Relaxed structures from a DFT study of Be on Al's site in YAl3N4 (Cm)

They can include metastable forms and reference structures, such as a clean host or a free molecule. Learned potentials proposed many of the starting structures, and made any amorphous part.

A periodic cell (Al26BeN36Y9, charge +2, net moment 1 μB), relaxed in HSE06 with forces of up to 0.48 eV/Å left:
72
Lattice="0 -9.8123 0 9.1326 0 5.0285 -8.6343 -4.9061 5.0669" pbc="T T T"
Y 0.167 -9.814 0.158
N 0.131 -8.108 1.402
N 0.128 -4.908 1.399
N 0.13 -1.708 1.401
Al 1.801 -8.034 2.147
Al 1.849 -4.905 2.121
Al 1.801 -1.774 2.146
Al -1.358 -8.157 2.512
Al -1.356 -4.909 2.527
Al -1.358 -1.663 2.512
Be 4.691 -9.815 2.791
N -1.169 -9.816 3.44
N 4.859 -8.272 3.365
N 4.732 -4.908 3.432
N 4.86 -1.544 3.366
N -1.326 -6.536 3.595
N -1.328 -3.284 3.596
N -4.601 -6.567 3.928
N -4.6 -3.241 3.928
N -4.591 -9.81 3.956
N 1.33 -8.152 3.99
N 1.266 -4.904 3.986
N 1.329 -1.657 3.989
Al -5.489 -4.905 4.302
Al 6.438 -8.198 4.431
Al 6.44 -1.612 4.433
Al -5.485 -11.424 4.469
Al 0.437 -9.811 4.477
Al -5.485 -8.197 4.469
Al 0.376 -6.539 4.506
Al 6.346 -4.905 4.463
Al 0.375 -3.27 4.507
Y -2.662 -9.813 5.025
Y 3.328 -8.187 4.984
Y 3.217 -4.909 5.048
Y 3.326 -1.629 4.982
Y -8.627 -11.421 5.068
Y -8.626 -8.206 5.068
Y -2.82 -6.397 5.25
Y -2.822 -3.415 5.251
N -2.561 -11.498 6.345
N 3.377 -9.815 6.346
N -2.561 -8.127 6.344
N -5.97 -4.909 6.289
N -4.554 -4.905 6.282
N 3.428 -6.572 6.352
N 3.429 -3.244 6.351
N 0.109 -9.811 6.5
N 6.075 -8.191 6.471
N 0.149 -6.564 6.511
N 6.065 -4.907 6.498
N 0.149 -3.246 6.512
N 6.077 -1.621 6.473
N -5.788 -11.444 6.556
N -5.788 -8.178 6.557
Al -0.838 -11.436 7.125
Al 5.092 -9.813 7.106
Al -0.838 -8.187 7.125
Al 5.139 -6.564 7.101
Al 5.14 -3.248 7.101
Al -0.093 -4.906 7.427
Al 1.977 -12.973 7.454
Al -4.005 -11.46 7.523
Al 1.906 -9.816 7.471
Al -4.005 -8.168 7.522
Al 1.976 -6.657 7.454
N 1.84 -4.908 8.305
N 2.027 -11.424 8.5
N 2.028 -8.206 8.499
N -1.397 -11.436 8.977
N -1.397 -8.187 8.977
N -1.212 -4.905 8.967

A periodic cell (Al26BeN36Y9, charge +1), relaxed in HSE06 with forces of up to 0.14 eV/Å left:
72
Lattice="0 -9.8123 0 9.1326 0 5.0285 -8.6343 -4.9061 5.0669" pbc="T T T"
Y 0.009 -6.52 0.009
Y 0.01 -3.295 0.009
Y 0.186 -9.813 0.161
N 0.126 -8.108 1.408
N 0.123 -4.908 1.4
N 0.131 -1.706 1.406
Al 1.836 -8.089 2.116
Al 1.848 -4.906 2.116
Al 1.839 -1.722 2.115
Al -1.359 -8.149 2.517
Al -1.36 -4.908 2.537
Al -1.356 -1.668 2.514
Be 4.675 -9.809 2.704
N -1.175 -9.815 3.443
N 4.854 -8.273 3.381
N 4.727 -4.911 3.441
N 4.857 -1.544 3.371
N -1.335 -6.528 3.598
N -1.332 -3.284 3.593
N -4.611 -6.593 3.903
N -4.612 -3.214 3.895
N -4.592 -9.81 3.953
N 1.321 -8.152 3.979
N 1.26 -4.903 3.981
N 1.324 -1.654 3.977
Al 6.43 -8.204 4.433
Al -5.411 -4.903 4.419
Al 6.431 -1.606 4.429
Al -5.489 -11.42 4.465
Al 0.437 -9.811 4.468
Al -5.489 -8.203 4.466
Al 0.367 -6.542 4.5
Al 6.343 -4.906 4.468
Al 0.368 -3.265 4.499
Y -2.666 -9.819 5.028
Y 3.316 -8.194 4.974
Y 3.208 -4.908 5.045
Y 3.319 -1.619 4.968
Y -2.867 -13.228 5.268
Y -2.867 -6.403 5.277
N -4.451 -4.892 6.173
N 3.374 -9.815 6.349
N 3.426 -6.576 6.338
N 3.426 -3.237 6.333
N -2.56 -11.489 6.361
N -2.559 -8.148 6.359
N -6.005 -4.905 6.376
N -5.787 -11.442 6.549
N 0.109 -9.813 6.5
N -5.785 -8.183 6.55
N 6.074 -8.192 6.474
N 0.156 -6.566 6.517
N 6.061 -4.906 6.495
N 0.156 -3.244 6.516
N 6.077 -1.618 6.472
Al -0.838 -11.441 7.129
Al 5.091 -9.812 7.103
Al -0.837 -8.187 7.128
Al 5.132 -6.568 7.1
Al 5.133 -3.243 7.095
Al -0.087 -4.905 7.433
Al 1.996 -12.983 7.467
Al -4.007 -11.47 7.532
Al 1.901 -9.816 7.469
Al -4.005 -8.167 7.531
Al 1.995 -6.646 7.47
N 1.845 -4.908 8.313
N 2.021 -11.422 8.5
N 2.022 -8.209 8.5
N -1.397 -11.436 8.985
N -1.397 -8.187 8.984
N -1.208 -4.904 8.971

A periodic cell (Al26BeN36Y9, net moment 1 μB), relaxed in HSE06 with forces of up to 0.12 eV/Å left:
72
Lattice="0 -9.8123 0 9.1326 0 5.0285 -8.6343 -4.9061 5.0669" pbc="T T T"
Y 0.128 -0.014 0.087
N 0.036 -8.104 1.344
N 0.114 -4.912 1.389
N 0.034 -1.723 1.352
Al 1.781 -8.201 2.023
Al 1.781 -1.623 2.033
Al 1.833 -4.902 2.11
Al -1.393 -8.161 2.476
Al -1.369 -4.917 2.498
Al -1.39 -1.662 2.49
N 4.914 -8.255 3.333
N -1.221 -9.811 3.438
N 4.695 -4.921 3.435
N -1.298 -6.55 3.527
N -1.301 -3.288 3.528
N 4.83 -1.623 3.47
N -4.644 -9.811 3.946
N 1.308 -8.179 3.935
N -4.654 -6.537 3.949
N 1.271 -1.637 3.93
N 1.256 -4.906 3.976
N -4.651 -3.287 3.967
N 7.273 -0.024 4.016
Al -5.621 -4.909 4.43
Al -5.526 -11.45 4.458
Al 0.399 -9.809 4.45
Al -5.532 -8.175 4.47
Al 6.445 -8.17 4.518
Al 0.374 -6.561 4.476
Al 6.313 -4.917 4.47
Al 0.364 -3.261 4.476
Al 6.392 -1.68 4.549
Y 3.314 -8.212 4.894
Y -2.714 -9.779 5.025
Y 3.236 -1.633 4.961
Y -8.611 -11.413 5.055
Y -2.794 -6.449 5.144
Y 3.19 -4.915 5.05
Y -2.78 -13.117 5.154
N -6.235 -4.912 6.249
N 3.337 -9.796 6.305
N 3.352 -6.617 6.307
N 3.36 -3.245 6.346
N -2.567 -11.416 6.369
N -2.58 -8.144 6.376
N -5.826 -11.458 6.53
N 0.092 -9.801 6.499
N -5.828 -8.169 6.535
N 5.999 -8.18 6.497
N 0.101 -6.561 6.506
N 6.004 -4.918 6.504
N 0.11 -3.235 6.511
N 6.001 -1.647 6.537
N -2.461 -4.885 6.599
Al -0.855 -11.423 7.13
Al 5.029 -9.819 7.105
Al -0.872 -8.178 7.134
Al 5.036 -6.556 7.115
Al 5.045 -3.278 7.134
Al -0.683 -4.897 7.233
Al 1.879 -6.586 7.44
Al -4.039 -11.441 7.481
Al 1.881 -9.804 7.45
Al -4.032 -8.152 7.527
Al 1.878 -3.243 7.454
Be -3.381 -5.011 7.931
N 1.927 -4.917 8.351
N 2.007 -11.436 8.458
N 2.001 -8.188 8.469
N -1.397 -11.427 9.009
N -1.413 -8.216 9.013
Y 0.506 -8.218 10.084

A periodic cell (Al26BeN36Y9, charge -1), relaxed in HSE06:
72
Lattice="0 -9.8123 0 9.1326 0 5.0285 -8.6343 -4.9061 5.0669" pbc="T T T"
N -0.145 -8.176 1.276
N -0.021 -4.856 1.383
N -0.007 -1.703 1.388
Al 1.655 -8.179 1.934
Al 1.745 -4.934 2.038
Al 1.757 -1.605 2.038
Al -1.435 -8.178 2.545
Al -1.421 -1.665 2.539
Al -1.421 -4.893 2.557
N -1.277 -9.821 3.517
N -1.301 -6.544 3.538
N 4.855 -4.892 3.525
N 4.877 -1.625 3.481
N 5.018 -8.246 3.554
N -1.349 -3.277 3.595
N 1.251 -8.174 3.846
N 1.249 -4.916 3.923
N 1.265 -1.629 3.927
N -4.73 -13.081 3.956
N -4.696 -9.835 3.952
N -4.676 -6.525 3.962
N 7.184 -6.503 3.971
Al -5.656 -11.453 4.43
Al 0.381 -9.799 4.44
Al -5.648 -4.907 4.426
Al -5.533 -8.175 4.47
Al 0.365 -6.56 4.452
Al 0.354 -3.271 4.463
Al 6.407 -4.804 4.643
Al 6.399 -1.696 4.574
Al 6.491 -8.24 4.718
Y 3.267 -8.2 4.832
Y 3.254 -1.619 4.936
Y 3.208 -4.917 4.976
Y -8.571 -11.405 5.093
Y -2.786 -9.852 5.097
Y -8.561 -8.179 5.071
Y -8.537 -4.962 5.101
Y -2.874 -13.117 5.24
Y -2.786 -6.495 5.175
N -6.289 -11.45 6.241
N -6.312 -4.901 6.221
N 3.365 -9.778 6.272
N 3.369 -6.599 6.266
N 3.384 -3.263 6.292
N -2.338 -11.443 6.416
N -2.538 -8.206 6.407
N 0.174 -9.768 6.47
N -5.849 -8.179 6.537
N 0.154 -6.59 6.476
N -2.398 -4.912 6.508
N 0.206 -3.279 6.467
N 5.991 -8.189 6.615
N 5.995 -4.897 6.574
N 5.996 -1.644 6.559
Al -0.614 -11.439 7.077
Al 5.011 -9.818 7.132
Al -0.823 -8.187 7.132
Al 5.015 -6.553 7.141
Al -0.679 -4.921 7.127
Al 5.021 -3.264 7.158
Al 1.914 -9.78 7.411
Al 1.904 -6.587 7.405
Al 1.912 -3.278 7.407
Al -3.965 -8.156 7.579
Al -3.152 -11.473 8.013
Be -3.098 -4.916 7.999
N 1.905 -11.438 8.337
N 1.927 -4.931 8.327
N 2.025 -8.181 8.442
N -1.333 -8.181 9.046
N -1.4 -4.959 9.04

A periodic cell (Al26BeN36Y9, net moment 1 μB), relaxed in HSE06 with forces of up to 0.11 eV/Å left:
72
Lattice="0 -9.8123 0 9.1326 0 5.0285 -8.6343 -4.9061 5.0669" pbc="T T T"
N -0.103 -8.204 1.268
N -0.006 -4.846 1.362
N 0.057 -1.643 1.372
Al 1.631 -8.11 1.985
Al 1.748 -4.935 2.039
Al 1.767 -1.693 2.096
Al -1.422 -8.185 2.531
Al -1.409 -4.891 2.535
Al -1.394 -1.647 2.525
N -1.265 -9.819 3.507
N 4.974 -8.243 3.536
N -1.285 -6.544 3.51
N 4.847 -4.887 3.518
N 4.839 -1.613 3.464
N -1.32 -3.267 3.558
N 1.25 -8.17 3.866
N 1.251 -4.918 3.922
N 1.272 -1.641 3.947
N -4.727 -13.091 3.967
N -4.696 -9.84 3.96
N -4.679 -6.529 3.967
N 7.167 -6.512 3.965
Al -5.631 -4.916 4.346
Al -5.657 -11.455 4.438
Al 0.382 -9.803 4.45
Al -5.537 -8.185 4.469
Al 0.363 -6.551 4.455
Al 0.359 -3.282 4.468
Al 6.397 -4.805 4.632
Al 6.363 -1.702 4.557
Al 6.442 -8.226 4.699
Y 3.258 -8.199 4.863
Y 3.209 -4.918 4.976
Y 3.253 -1.625 4.967
Y -8.584 -11.406 5.084
Y -2.78 -9.848 5.091
Y -8.568 -8.156 5.064
Y -2.772 -6.503 5.149
Y -2.843 -13.109 5.2
N -6.281 -11.451 6.253
N 3.367 -9.782 6.293
N 3.364 -6.589 6.286
N -6.278 -4.913 6.283
N 3.382 -3.276 6.313
N -2.349 -11.446 6.406
N -2.545 -8.201 6.402
N 0.168 -9.771 6.472
N -5.845 -8.186 6.542
N 0.137 -6.58 6.479
N -2.448 -4.91 6.491
N 0.188 -3.29 6.472
N 6.009 -1.645 6.549
N 5.998 -8.189 6.605
N 5.999 -4.899 6.569
Al -0.631 -11.44 7.077
Al 5.016 -9.82 7.14
Al -0.833 -8.188 7.131
Al 5.022 -6.552 7.135
Al -0.722 -4.921 7.096
Al 5.032 -3.269 7.154
Al 1.906 -9.785 7.418
Al 1.889 -6.592 7.406
Al 1.898 -3.275 7.408
Al -3.971 -8.157 7.571
Al -3.18 -11.469 7.992
Be -3.144 -4.915 7.983
N 1.902 -11.443 8.348
N 2.015 -8.184 8.447
N 1.919 -4.933 8.352
N -1.345 -8.171 9.043
N -1.443 -4.952 9.023
Y 0.504 -4.949 10.055

A periodic cell (Al26BeN36Y9, charge +3, net moment 2 μB), relaxed in HSE06 with forces of up to 0.20 eV/Å left:
72
Lattice="0 -9.8123 0 9.1326 0 5.0285 -8.6343 -4.9061 5.0669" pbc="T T T"
Y 0.177 -9.813 0.172
N 0.124 -8.098 1.402
N 0.128 -4.907 1.405
N 0.124 -1.715 1.402
Al 1.848 -4.905 2.125
Al 1.75 -7.937 2.191
Al 1.752 -1.87 2.187
Al -1.363 -8.154 2.515
Al -1.355 -4.907 2.537
Al -1.363 -1.661 2.515
Be 4.766 -9.812 2.878
N 4.888 -1.537 3.347
N -1.158 -9.813 3.433
N 4.885 -8.276 3.35
N 4.729 -4.908 3.442
N -1.334 -6.537 3.608
N -1.335 -3.277 3.607
N -4.593 -9.811 3.946
N -4.582 -6.554 3.923
N -4.583 -3.256 3.921
N 1.331 -8.14 4.013
Al -5.485 -4.906 3.989
N 1.259 -4.904 3.993
N 1.331 -1.669 4.011
Al 6.458 -8.194 4.44
Al 6.46 -1.617 4.439
Al -5.487 -11.425 4.456
Al 0.437 -9.811 4.485
Al -5.486 -8.198 4.456
Al 0.365 -6.532 4.523
Al 6.346 -4.906 4.464
Al 0.365 -3.278 4.522
Y -2.659 -9.816 5.004
Y 3.344 -8.177 4.983
Y 3.343 -1.64 4.979
Y 3.212 -4.909 5.056
Y -2.808 -6.407 5.276
Y -2.81 -3.409 5.273
N -2.563 -11.49 6.339
N 3.377 -9.816 6.327
N -2.562 -8.14 6.338
N -4.671 -4.904 6.311
N 3.43 -6.569 6.369
N -5.939 -4.912 6.38
N 3.43 -3.248 6.367
N 0.111 -9.812 6.5
N 6.077 -8.193 6.462
N 0.133 -6.562 6.519
N 6.07 -4.906 6.496
N 0.135 -3.249 6.518
N 6.078 -1.62 6.463
N -5.785 -11.436 6.562
N -5.785 -8.188 6.563
Al -0.843 -11.426 7.126
Al 5.091 -9.813 7.096
Al -0.843 -8.199 7.126
Al 5.163 -6.574 7.085
Al 5.164 -3.238 7.084
Al 1.944 -12.945 7.427
Al 1.943 -6.682 7.428
Al -0.103 -4.905 7.435
Al -4 -11.448 7.52
Al 1.91 -9.815 7.463
Al -4 -8.181 7.519
N 1.85 -4.907 8.3
N 2.026 -11.422 8.496
N 2.026 -8.207 8.495
N -1.398 -11.432 8.974
N -1.398 -8.192 8.975
N -1.201 -4.905 8.981
Y 0.501 -11.413 10.09
Y 0.502 -8.212 10.09

A periodic cell (Al26BeN36Y9, charge +3), relaxed in DD-RSH-CAM:
72
Lattice="0 -9.8123 0 9.1326 0 5.0285 -8.6343 -4.9061 5.0669" pbc="T T T"
Y 0.167 -9.797 0.167
N 0.132 -8.08 1.404
N 0.141 -4.908 1.39
N 0.135 -1.692 1.397
Al 1.854 -4.841 2.12
Al 1.766 -1.829 2.183
Al 1.609 -7.669 2.307
Al -1.373 -8.155 2.513
Al -1.343 -4.898 2.519
Al -1.354 -1.651 2.514
Be 4.711 -9.856 2.868
N -1.168 -9.801 3.441
N 4.868 -8.295 3.359
N 4.743 -4.908 3.436
N 4.875 -1.569 3.412
N -1.301 -6.524 3.588
N -1.316 -3.274 3.59
N -4.563 -6.586 3.883
N -4.61 -3.278 3.933
N -4.593 -9.827 3.951
N 1.263 -4.888 3.992
N 1.323 -1.64 4.003
N 1.298 -8.093 4.063
Al -5.51 -4.953 4.078
Al -5.494 -11.435 4.438
Al -5.48 -8.207 4.427
Al 6.44 -8.208 4.425
Al 0.419 -9.796 4.49
Al 6.348 -4.904 4.457
Al 0.369 -3.261 4.521
Al 6.45 -1.626 4.458
Al 0.35 -6.489 4.579
Y -2.669 -9.812 5.024
Y 3.334 -8.194 4.986
Y 3.224 -4.908 5.044
Y 3.32 -1.642 5.003
Y -8.619 -8.197 5.062
Y -2.793 -6.415 5.199
Y -2.812 -3.405 5.231
N -5.728 -5.231 6.096
N -2.573 -11.502 6.337
N 3.378 -9.817 6.344
N -2.564 -8.116 6.337
N 3.424 -6.572 6.348
N -4.552 -4.965 6.39
N 3.429 -3.26 6.368
N 0.098 -9.809 6.502
N 6.078 -8.199 6.462
N 0.126 -6.551 6.532
N 6.075 -4.911 6.492
N 0.14 -3.246 6.518
N 6.081 -1.629 6.488
N -5.796 -11.4 6.601
N -5.787 -8.169 6.569
Al -0.856 -11.435 7.118
Al 5.093 -9.823 7.101
Al -0.856 -8.189 7.131
Al 5.154 -6.577 7.065
Al 5.15 -3.253 7.095
Al 1.955 -12.966 7.435
Al 1.948 -6.674 7.421
Al -0.092 -4.9 7.449
Al -3.987 -11.461 7.536
Al 1.906 -9.815 7.464
Al -3.985 -8.167 7.533
N 1.83 -4.918 8.294
N 2.021 -11.429 8.492
N 2.027 -8.203 8.486
N -1.413 -11.443 8.965
N -1.387 -8.193 8.982
N -1.2 -4.91 8.993
Y 0.482 -11.402 10.065

A periodic cell (Al26BeN36Y9, charge +2, net moment 1 μB), relaxed in DD-RSH-CAM with forces of up to 0.15 eV/Å left:
72
Lattice="0 -9.8123 0 9.1326 0 5.0285 -8.6343 -4.9061 5.0669" pbc="T T T"
Y 0.165 -9.813 0.159
N 0.126 -8.106 1.399
N 0.127 -4.908 1.395
N 0.126 -1.708 1.399
Al 1.792 -8.029 2.148
Al 1.844 -4.906 2.123
Al 1.792 -1.781 2.146
Al -1.356 -8.154 2.513
Al -1.349 -4.906 2.527
Al -1.356 -1.658 2.513
Be 4.686 -9.813 2.797
N -1.173 -9.812 3.445
N 4.856 -8.272 3.376
N 4.739 -4.907 3.429
N 4.858 -1.541 3.376
N -1.321 -6.531 3.597
N -1.321 -3.281 3.597
N -4.604 -6.565 3.929
N -4.604 -3.246 3.928
N -4.59 -9.812 3.961
N 1.329 -8.154 3.99
N 1.268 -4.905 3.987
N 1.329 -1.656 3.988
Al -5.499 -4.906 4.302
Al 6.436 -8.2 4.428
Al 6.437 -1.613 4.428
Al -5.488 -11.424 4.462
Al 0.434 -9.812 4.47
Al -5.487 -8.2 4.462
Al 0.379 -6.539 4.507
Al 6.347 -4.906 4.454
Al 0.379 -3.273 4.507
Y -2.664 -9.814 5.03
Y 3.324 -8.19 4.987
Y 3.223 -4.908 5.042
Y 3.322 -1.627 4.985
Y -8.626 -11.422 5.066
Y -8.625 -8.206 5.066
Y -2.823 -6.397 5.244
Y -2.824 -3.417 5.242
N -2.561 -11.508 6.343
N 3.379 -9.816 6.348
N -2.561 -8.121 6.342
N 3.432 -6.571 6.348
N -5.966 -4.909 6.27
N -4.565 -4.905 6.297
N 3.431 -3.246 6.348
N 0.104 -9.812 6.5
N 6.074 -8.19 6.479
N 0.157 -6.566 6.514
N 6.068 -4.906 6.5
N 0.157 -3.246 6.514
N 6.076 -1.622 6.48
N -5.791 -11.445 6.563
N -5.791 -8.18 6.564
Al -0.841 -11.442 7.124
Al 5.092 -9.813 7.109
Al -0.841 -8.183 7.124
Al 5.137 -6.562 7.1
Al 5.138 -3.25 7.099
Al -0.077 -4.906 7.431
Al 1.984 -12.973 7.452
Al -4 -11.464 7.523
Al 1.911 -9.813 7.471
Al -3.999 -8.163 7.523
Al 1.983 -6.652 7.452
N 1.84 -4.907 8.303
N 2.029 -11.423 8.498
N 2.03 -8.203 8.498
N -1.396 -11.438 8.976
N -1.395 -8.186 8.977
N -1.211 -4.906 8.965

A periodic cell (Al26BeN36Y9, charge +1), relaxed in DD-RSH-CAM with forces of up to 0.19 eV/Å left:
72
Lattice="0 -9.8123 0 9.1326 0 5.0285 -8.6343 -4.9061 5.0669" pbc="T T T"
Y 0.01 -6.521 0.008
Y 0.011 -3.294 0.008
Y 0.185 -9.813 0.162
N 0.127 -8.109 1.405
N 0.123 -4.908 1.396
N 0.131 -1.706 1.404
Al 1.833 -8.088 2.116
Al 1.845 -4.906 2.116
Al 1.836 -1.723 2.115
Al -1.354 -8.15 2.515
Al -1.355 -4.908 2.535
Al -1.352 -1.666 2.513
Be 4.672 -9.809 2.706
N -1.175 -9.814 3.446
N 4.853 -8.273 3.386
N 4.732 -4.91 3.441
N 4.855 -1.543 3.376
N -1.329 -6.528 3.596
N -1.327 -3.284 3.591
N -4.615 -6.593 3.9
N -4.615 -3.215 3.894
N -4.591 -9.811 3.954
N 1.32 -8.153 3.979
N 1.262 -4.904 3.982
N 1.323 -1.654 3.977
Al 6.429 -8.205 4.429
Al -5.41 -4.903 4.425
Al 6.43 -1.606 4.425
Al -5.49 -11.42 4.46
Al 0.434 -9.811 4.465
Al -5.49 -8.203 4.46
Al 0.368 -6.541 4.499
Al 6.344 -4.906 4.464
Al 0.369 -3.266 4.498
Y -2.666 -9.819 5.031
Y 3.312 -8.194 4.977
Y 3.21 -4.908 5.043
Y 3.314 -1.62 4.971
Y -2.872 -13.226 5.26
Y -2.872 -6.406 5.268
N -4.452 -4.892 6.172
N 3.374 -9.815 6.349
N 3.424 -6.575 6.337
N 3.425 -3.239 6.332
N -2.561 -11.492 6.36
N -2.56 -8.145 6.359
N -6.007 -4.905 6.379
N 0.107 -9.813 6.505
N 6.072 -8.191 6.478
N 0.158 -6.566 6.52
N 6.06 -4.906 6.498
N 0.159 -3.245 6.519
N 6.075 -1.619 6.476
N -5.788 -11.442 6.553
N -5.786 -8.182 6.553
Al -0.841 -11.443 7.129
Al 5.088 -9.812 7.103
Al -0.84 -8.185 7.128
Al 5.128 -6.567 7.098
Al 5.129 -3.243 7.094
Al -0.083 -4.905 7.433
Al 2.001 -12.985 7.47
Al -4.002 -11.47 7.533
Al 1.904 -9.816 7.47
Al -4.001 -8.165 7.532
Al 2 -6.643 7.472
N 1.849 -4.907 8.316
N 2.023 -11.422 8.5
N 2.024 -8.208 8.499
N -1.395 -11.437 8.985
N -1.395 -8.186 8.984
N -1.206 -4.905 8.971

A periodic cell (Al26BeN36Y9, net moment 1 μB), relaxed in DD-RSH-CAM with forces of up to 0.25 eV/Å left:
72
Lattice="0 -9.8123 0 9.1326 0 5.0285 -8.6343 -4.9061 5.0669" pbc="T T T"
Y 0.115 -9.822 0.098
N 0.024 -1.729 1.349
N 0.026 -8.105 1.353
N 0.116 -4.918 1.384
Al 1.771 -8.196 2.026
Al 1.768 -1.628 2.025
Al 1.837 -4.912 2.103
Al -1.398 -8.167 2.483
Al -1.367 -4.916 2.487
Al -1.397 -1.663 2.483
Be 5.29 -0.03 2.921
N -1.237 -9.823 3.446
N 4.874 -8.233 3.426
N 4.715 -4.911 3.419
N 4.868 -1.591 3.437
N -1.3 -6.543 3.526
N -1.295 -3.292 3.526
N 1.279 -8.184 3.929
N 1.276 -1.636 3.927
N -4.647 -9.815 3.953
N -4.658 -6.534 3.952
N 1.26 -4.912 3.972
N -4.659 -3.288 3.955
N 7.266 -0.004 4.007
Al 0.386 -9.814 4.446
Al -5.641 -4.907 4.429
Al -5.532 -11.45 4.467
Al -5.533 -8.178 4.463
Al 6.401 -8.15 4.522
Al 0.37 -6.559 4.469
Al 6.319 -4.909 4.456
Al 0.373 -3.264 4.465
Al 6.404 -1.672 4.54
Y 3.264 -8.201 4.934
Y 3.26 -1.623 4.933
Y -2.722 -9.804 5.043
Y 3.205 -4.908 5.03
Y -2.797 -6.461 5.12
Y -2.79 -3.33 5.116
N -6.262 -4.913 6.238
N 3.341 -9.82 6.315
N 3.356 -6.583 6.322
N 3.358 -3.234 6.324
N -2.562 -11.467 6.353
N -2.569 -8.139 6.358
N -5.827 -11.468 6.534
N 0.088 -9.809 6.501
N -5.832 -8.167 6.533
N 6.002 -8.175 6.528
N 0.107 -6.563 6.51
N 6.006 -4.913 6.504
N 0.113 -3.242 6.512
N 6.004 -1.649 6.53
N -2.437 -4.902 6.615
Al -0.861 -11.434 7.127
Al 5.027 -9.816 7.11
Al -0.865 -8.181 7.128
Al 5.038 -6.552 7.115
Al 5.038 -3.272 7.117
Al -0.619 -4.902 7.254
Al 1.89 -6.581 7.446
Al 1.89 -3.236 7.447
Al -4.007 -11.49 7.517
Al 1.888 -9.816 7.455
Al -4.009 -8.142 7.521
N 1.907 -4.909 8.35
N 2.004 -11.441 8.469
N 2.006 -8.19 8.461
N -1.404 -11.418 9.001
N -1.402 -8.209 9.004
Y 0.507 -11.421 10.083
Y 0.513 -8.226 10.082

A periodic cell (Al26BeN36Y9, charge -1), relaxed in DD-RSH-CAM with forces of up to 0.12 eV/Å left:
72
Lattice="0 -9.8123 0 9.1326 0 5.0285 -8.6343 -4.9061 5.0669" pbc="T T T"
N -0.151 -8.176 1.274
N -0.025 -4.856 1.378
N -0.011 -1.703 1.384
Al 1.645 -8.179 1.93
Al 1.736 -4.936 2.034
Al 1.747 -1.604 2.035
Al -1.435 -8.179 2.543
Al -1.418 -1.665 2.538
Al -1.417 -4.893 2.555
N -1.274 -9.821 3.517
N -1.298 -6.544 3.538
N 4.863 -4.894 3.53
N 4.882 -1.628 3.489
N 5.024 -8.241 3.564
N -1.34 -3.277 3.592
N 1.254 -8.174 3.845
N 1.252 -4.918 3.921
N 1.267 -1.626 3.925
N -4.729 -13.081 3.959
N -4.696 -9.835 3.955
N -4.677 -6.524 3.964
N 7.185 -6.503 3.973
Al -5.662 -11.454 4.429
Al 0.382 -9.798 4.435
Al 0.366 -6.56 4.448
Al -5.653 -4.906 4.425
Al -5.536 -8.176 4.466
Al 0.358 -3.272 4.459
Al 6.408 -4.802 4.644
Al 6.4 -1.697 4.574
Al 6.491 -8.24 4.722
Y 3.269 -8.2 4.837
Y 3.255 -1.62 4.936
Y 3.211 -4.916 4.975
Y -8.57 -11.406 5.093
Y -2.783 -9.853 5.099
Y -8.561 -8.178 5.069
Y -8.537 -4.961 5.1
Y -2.864 -13.117 5.235
Y -2.784 -6.494 5.174
N -6.308 -11.451 6.233
N -6.33 -4.901 6.214
N 3.365 -9.78 6.274
N 3.368 -6.597 6.268
N 3.382 -3.264 6.293
N -2.339 -11.444 6.42
N -2.537 -8.205 6.407
N 0.174 -9.77 6.472
N -5.854 -8.179 6.539
N 0.154 -6.589 6.479
N -2.396 -4.911 6.509
N 0.206 -3.278 6.468
N 5.99 -8.189 6.62
N 5.994 -4.896 6.577
N 5.995 -1.645 6.565
Al -0.615 -11.439 7.072
Al 5.007 -9.819 7.135
Al -0.824 -8.187 7.132
Al 5.011 -6.552 7.143
Al -0.681 -4.921 7.125
Al 5.016 -3.264 7.16
Al 1.915 -9.781 7.411
Al 1.905 -6.585 7.406
Al 1.911 -3.278 7.405
Al -3.954 -8.157 7.584
Al -3.139 -11.473 8.019
Be -3.094 -4.913 8.001
N 1.909 -11.439 8.335
N 1.93 -4.931 8.326
N 2.026 -8.181 8.44
N -1.332 -8.181 9.047
N -1.402 -4.959 9.04

A periodic cell (Al26BeN36Y9, net moment 1 μB), relaxed in DD-RSH-CAM with forces of up to 0.15 eV/Å left:
72
Lattice="0 -9.8123 0 9.1326 0 5.0285 -8.6343 -4.9061 5.0669" pbc="T T T"
N -0.106 -8.208 1.268
N -0.01 -4.849 1.359
N 0.051 -1.645 1.365
Al 1.619 -8.104 1.985
Al 1.739 -4.937 2.036
Al 1.752 -1.699 2.094
Al -1.421 -8.186 2.529
Al -1.406 -4.892 2.534
Al -1.39 -1.649 2.522
N -1.263 -9.82 3.507
N 4.979 -8.238 3.545
N -1.281 -6.545 3.51
N 4.854 -4.889 3.522
N 4.844 -1.615 3.472
N -1.312 -3.268 3.556
N 1.252 -8.169 3.865
N 1.253 -4.92 3.921
N 1.272 -1.641 3.946
N -4.724 -13.09 3.968
N -4.697 -9.839 3.963
N -4.678 -6.527 3.967
N 7.167 -6.512 3.966
Al -5.628 -4.913 4.336
Al -5.662 -11.456 4.438
Al 0.382 -9.803 4.445
Al -5.541 -8.183 4.464
Al 0.363 -6.551 4.453
Al 0.362 -3.283 4.465
Al 6.397 -4.803 4.633
Al 6.364 -1.702 4.557
Al 6.44 -8.226 4.701
Y 3.26 -8.199 4.868
Y 3.212 -4.918 4.975
Y 3.254 -1.625 4.967
Y -8.583 -11.41 5.084
Y -2.778 -9.849 5.093
Y -8.569 -8.16 5.062
Y -2.77 -6.503 5.149
Y -2.834 -13.108 5.196
N -6.299 -11.451 6.246
N 3.367 -9.783 6.295
N 3.363 -6.586 6.288
N -6.276 -4.911 6.283
N 3.379 -3.277 6.313
N -2.349 -11.447 6.409
N -2.544 -8.2 6.402
N 0.168 -9.772 6.473
N -5.85 -8.185 6.545
N 0.136 -6.579 6.483
N -2.446 -4.908 6.49
N 0.188 -3.289 6.473
N 5.996 -8.19 6.608
N 5.999 -4.897 6.572
N 6.008 -1.644 6.553
Al -0.633 -11.439 7.071
Al 5.013 -9.821 7.143
Al -0.835 -8.188 7.131
Al 5.02 -6.552 7.134
Al -0.725 -4.92 7.094
Al 5.027 -3.267 7.152
Al 1.908 -9.785 7.418
Al 1.891 -6.589 7.408
Al 1.898 -3.274 7.408
Al -3.962 -8.157 7.576
Al -3.167 -11.469 7.998
Be -3.137 -4.912 7.985
N 1.906 -11.443 8.346
N 2.016 -8.183 8.444
N 1.924 -4.931 8.355
N -1.346 -8.171 9.044
N -1.445 -4.952 9.024
Y 0.5 -4.951 10.054
